First-principles data

With r2SCAN-D4//ωB97X-D3(BJ), we obtain for the splitting of a free AsClBr molecule into neutral AsCl and Br fragments (remark: not checked against measurements) a dissociation energy at 0 K of 2.73 eV.

Calculations on the gas-phase dissociation Co(MeCp)(CO) → Co(MeCp) + CO with r2SCAN-D4//ωB97X-D3(BJ) (remark: not checked against measurements) yield a dissociation energy at 0 K of 2.67 eV.

Calculations on the gas-phase dissociation MgCp(NHMe) → MgCp + NHMe with r2SCAN-D4//ωB97X-D3(BJ) (remark: not checked against measurements) yield a dissociation energy at 0 K of 2.88 eV.

With B2GP-PLYP-D3(BJ)//ωB97X-D3(BJ), we obtain for the gas-phase dissociation GaMe3(NHMe2) → GaMe3 + HNMe2 (remark: not checked against measurements) a dissociation energy at 0 K of 0.91 eV.

Calculations on the gas-phase dissociation Si(OH)2(OEt) → Si(OH)2 + OEt with ωB97M-V//ωB97X-D3(BJ) (remark: not checked against measurements; a structure keeps a stray imaginary mode) yield a dissociation energy at 0 K of 2.60 eV.

With B2GP-PLYP-D3(BJ)//ωB97X-D3(BJ), we obtain for the fragmentation of BeI into beryllium and iodine atoms in the vapor phase (remark: not checked against measurements) a dissociation energy at 0 K of 2.38 eV.

Calculations on the splitting of a free SbH2I molecule into neutral SbH2 and I fragments with CCSD(T)//ωB97X-D3(BJ) (remark: not checked against measurements) yield a dissociation energy at 0 K of 2.03 eV.

Calculations on the gas-phase dissociation HfF2(NMe2) → HfF(NMe2) + F with r2SCAN-D4//ωB97X-D3(BJ) (remark: not checked against measurements) yield a dissociation energy at 0 K of 7.22 eV.

Calculations on the gas-phase dissociation YCl2(SH) → YCl2 + SH with B2GP-PLYP-D3(BJ)//ωB97X-D3(BJ) (remark: not checked against measurements) yield a dissociation energy at 0 K of 3.97 eV.

Calculations on the gas-phase dissociation LuH3 → LuH2 + H with B2GP-PLYP-D3(BJ)//ωB97X-D3(BJ) (remark: not checked against measurements) yield a dissociation energy at 0 K of 2.95 eV.

Calculations on the splitting of a free SiHBr2 molecule into neutral SiHBr and Br fragments with ωB97M-V//ωB97X-D3(BJ) (remark: not checked against measurements) yield a dissociation energy at 0 K of 2.47 eV.

With B2GP-PLYP-D3(BJ)//ωB97X-D3(BJ), we obtain for the gas-phase dissociation HfCp(NH2)2 → Hf(NH2)2 + Cp (remark: not checked against measurements; the spin-orbit correction may lower a closed shell slightly too much) a dissociation energy at 0 K of 4.41 eV.

Calculations on the gas-phase dissociation TiCl(OH)2 → Ti(OH)2 + Cl with CCSD(T)//ωB97X-D3(BJ) (remark: not checked against measurements) yield a dissociation energy at 0 K of 4.93 eV.

Calculations on the gas-phase dissociation GaEtCl → GaCl + C2H5 with r2SCAN-D4//ωB97X-D3(BJ) (remark: not checked against measurements) yield a dissociation energy at 0 K of 0.69 eV.

With ωB97M-V//ωB97X-D3(BJ), we obtain for the dissociation of gaseous C(OH)2 into C(OH) and OH (remark: not checked against measurements) a dissociation energy at 0 K of 4.71 eV.

Calculations on the splitting of a free SiF(OH)2 molecule into neutral Si(OH)2 and F fragments with ωB97M-V//ωB97X-D3(BJ) (remark: not checked against measurements) yield a dissociation energy at 0 K of 4.36 eV.

Calculations on the gas-phase dissociation Mg(NH2)(OiPr) → Mg(OiPr) + NH2 with ωB97M-V//ωB97X-D3(BJ) (remark: not checked against measurements) yield a dissociation energy at 0 K of 3.62 eV.

With CCSD(T)//ωB97X-D3(BJ), we obtain for the gas-phase dissociation HfBr(NMe2) → Hf(NMe2) + Br (remark: not checked against measurements; the spin-orbit correction may lower a closed shell slightly too much) a dissociation energy at 0 K of 4.57 eV.

With B2GP-PLYP-D3(BJ)//ωB97X-D3(BJ), we obtain for the dissociation of gaseous MgH(OH) into MgH and OH (remark: not checked against measurements) a dissociation energy at 0 K of 4.73 eV.

Calculations on the gas-phase dissociation SiEtF3 → SiF3 + C2H5 with PBE0-D3(BJ)//ωB97X-D3(BJ) (remark: not checked against measurements) yield a dissociation energy at 0 K of 4.00 eV.

With CCSD(T)//ωB97X-D3(BJ), we obtain for the splitting of a free MnOBr molecule into neutral MnO and Br fragments (remark: not checked against measurements) a dissociation energy at 0 K of 3.11 eV.

Calculations on the gas-phase dissociation Ru(chd)(CO)2 → Ru(chd)(CO) + CO (chd: 1,3-cyclohexadiene) with PBE0-D3(BJ)//ωB97X-D3(BJ) (remark: not checked against measurements) yield a dissociation energy at 0 K of 2.00 eV.

With B2GP-PLYP-D3(BJ)//ωB97X-D3(BJ), we obtain for the gas-phase dissociation Ir(acac)(CO) → Ir(CO) + acac (acac: acetylacetonato) (remark: not checked against measurements) a dissociation energy at 0 K of 3.70 eV.

Calculations on the dissociation of gaseous BH(NH2)2 into BH(NH2) and NH2 with PBE0-D3(BJ)//ωB97X-D3(BJ) (remark: not checked against measurements) yield a dissociation energy at 0 K of 5.39 eV.